According to DFT (LDA), Zn2MgCdS3Se (Pm) has a ΔH_mix relative to Zn2Cd2S3Se (Pmm2) and Zn2Mg2S3Se (Pmm2) of -0.912 meV per atom.